DFT results

Crystal	Space group	System	Theory	Remark	Result
TaTi3Si4	Pmmm	-	r2SCAN	-	density of states within about 0.4 eV of the Fermi level 0.535 states/eV per atom
Ti3VAl2C2	No. 156	substitutional tantalum on the titanium site (Ta_Ti) (site 3 of 3), 1 out of 12	r²SCAN+rVV10	-	density of states within about 0.4 eV of the Fermi level 0.413 states/eV per atom
ThSi	No. 62	substitutional yttrium on the thorium site (Y_Th), 1 out of 16	PBEsol	-	density of states within about 0.4 eV of the Fermi level 0.758 states/eV per atom
Ag5CuSn2	Pmm2	-	PW91	-	density of states within about 0.4 eV of the Fermi level 0.265 states/eV per atom
Ti2GeSi3	No. 21	neutral titanium-site vacancy (V_Ti) (site 3 of 3), 24 atoms/cell	r2SCAN	-	density of states within about 0.4 eV of the Fermi level 0.418 states/eV per atom
HfNb2Mo3N6	No. 187	substitutional carbon on the nitrogen site (C_N) (site 1 of 3), doped with 16.7% carbon	PBEsol	-	density of states within about 0.4 eV of the Fermi level 0.407 states/eV per atom
GdPt2Sn	No. 194	-	r²SCAN+rVV10	-	density of states within about 0.4 eV of the Fermi level 0.401 states/eV per atom; spin polarisation near the Fermi level -11.44 %; largest spin moment on one atom 6.833 μB
PtNiSi2	Pmn21	under -3.6% of biaxial strain in the (010) plane (on the ordered crystal's own axes)	r2SCAN	-	density of states within about 0.4 eV of the Fermi level 0.271 states/eV per atom
Cu8Sb3As	No. 99	neutral antimony-site vacancy (V_Sb) (site 2 of 3), 24 atoms/cell	PBEsol	-	density of states within about 0.4 eV of the Fermi level 0.334 states/eV per atom
cubic TiC	-	-	AM05	-	density of states within about 0.4 eV of the Fermi level 0.155 states/eV per atom
MoWN2	No. 156	substitutional oxygen on the nitrogen site (O_N) (site 2 of 4), 1 out of 16	PBE	-	density of states within about 0.4 eV of the Fermi level 0.445 states/eV per atom
Zr2TiN3	No. 71	substitutional oxygen on the nitrogen site (O_N) (site 1 of 2), doped with 16.7% oxygen	SCAN	-	density of states within about 0.4 eV of the Fermi level 0.386 states/eV per atom
B1 InN	-	neutral indium-site vacancy (V_In), 32 atoms/cell	LDA	doubtful	density of states within about 0.4 eV of the Fermi level 0.380 states/eV per atom
HfZrC2	Pmmn	neutral C vacancy (next to 2 Hf and 4 Zr), 32-atom cell	LDA	-	density of states within about 0.4 eV of the Fermi level 0.209 states/eV per atom
TaSiC2	No. 186	substitutional indium on the tantalum site (In_Ta), 1 out of 8	r2SCAN	-	density of states within about 0.4 eV of the Fermi level 0.299 states/eV per atom
TaSi2	No. 153	-	r2SCAN	-	density of states within about 0.4 eV of the Fermi level 0.283 states/eV per atom
TiMoN2	No. 12	-	r2SCAN	-	density of states within about 0.4 eV of the Fermi level 0.364 states/eV per atom
Fe5Co	No. 65	-	PBE	-	density of states within about 0.4 eV of the Fermi level 0.926 states/eV per atom; spin polarisation near the Fermi level 1.75 %; largest spin moment on one atom 2.503 μB
CsCl-type LaZn	No. 221	-	PW91	-	density of states within about 0.4 eV of the Fermi level 1.003 states/eV per atom
Si4Ge3Sn	No. 156	-	r2SCAN	-	density of states within about 0.4 eV of the Fermi level 0.074 states/eV per atom
Sn2Si3C4Ge	Cm	-	r2SCAN	-	density of states within about 0.4 eV of the Fermi level 0.094 states/eV per atom
CoCu2Au3In6	No. 10	-	LDA	-	density of states within about 0.4 eV of the Fermi level 0.440 states/eV per atom
Hf3TiC4	No. 166	neutral hafnium-site vacancy (V_Hf) (site 1 of 2), 32 atoms/cell	PBE	-	density of states within about 0.4 eV of the Fermi level 0.296 states/eV per atom
ZrTaSi2	No. 166	substitutional molybdenum on the zirconium site (Mo_Zr), 1 out of 7	AM05	-	density of states within about 0.4 eV of the Fermi level 0.454 states/eV per atom
inverse spinel Fe3O4	-	substitutional zinc on the iron site (Zn_Fe) (4-fold site), 1 out of 12	LDA+U	-	density of states within about 0.4 eV of the Fermi level 0.221 states/eV per atom; spin polarisation near the Fermi level -96.57 %; net spin moment of the cell 22 μB; largest spin moment on one atom 3.931 μB
Mg2AgZn	No. 225	neutral zinc-on-magnesium antisite (Zn_Mg), 32 atoms/cell	PBE+D3(BJ)	-	density of states within about 0.4 eV of the Fermi level 0.281 states/eV per atom
rammelsbergite (NiAs2)	-	substitutional copper on the nickel site (Cu_Ni), 1 out of 8	r2SCAN	-	density of states within about 0.4 eV of the Fermi level 0.363 states/eV per atom
PbGe	F-43m	Sb substituting for Ge, 1 in 16	PBE	-	density of states within about 0.4 eV of the Fermi level 0.182 states/eV per atom
NbMoRu6	No. 123	biaxially strained by +2% in the (001) plane	LDA	-	density of states within about 0.4 eV of the Fermi level 1.060 states/eV per atom
Si7C3Ge4	No. 160	neutral silicon-site vacancy (V_Si) (site 4 of 7), 42 atoms/cell	GFN1-xTB (tight binding)	-	density of states within about 0.4 eV of the Fermi level 0.180 states/eV per atom
Sn2Re2AsS7	No. 8	long dopant–dopant distance	r2SCAN	-	density of states within about 0.4 eV of the Fermi level 0.244 states/eV per atom
RbAu5	No. 191	-	rev-vdW-DF2	doubtful	density of states within about 0.4 eV of the Fermi level 0.231 states/eV per atom